HSE run on Ga3Al4N7 in R3m finished: calculated lowest direct bandgap = 3.958 eV
GGA-PBEsol run on TlHF2 in R-3m, +1% uniaxial strain along [0001] finished: calculated lowest direct bandgap = 4.481 eV